First-principles data

* MoO(P2O7) (space group Pnma): r²SCAN average QTAIM atomic volume of Mo 8.7 Å^3, average QTAIM atomic volume of P 2.8 Å^3, average QTAIM atomic volume of O 15.3 Å^3
* SrLaCuSe<sub>3</sub> (space group Pnma): r²SCAN+rVV10 shifted to the HSE06 gap long-wavelength index of refraction 2.68, high-frequency dielectric constant 7.20, index of refraction at 589 nm 2.92, long-wavelength birefringence 0.052, refractive-index anisotropy at 589 nm 0.103, lowest photon energy with direct absorption coefficient α<sub>dir</sub> ≥ 1 μm⁻¹ 1.61 eV
* Pb<sub>2</sub>HgO<sub>2</sub>I<sub>2</sub> (space group C2/m): r²SCAN shifted to the HSE06 gap+SOC long-wavelength index of refraction 2.54, high-frequency dielectric constant 6.48, index of refraction at 589 nm 2.76, long-wavelength birefringence 0.225, refractive-index anisotropy at 589 nm 0.317, lowest photon energy with direct absorption coefficient α<sub>dir</sub> ≥ 1 μm⁻¹ 2.81 eV
* Y<sub>2</sub>Cu<sub>5</sub>Zn<sub>5</sub> (space group Pmmm): r²SCAN ρλ product along the least favorable axis 12.7 ×10⁻¹⁶ Ω m²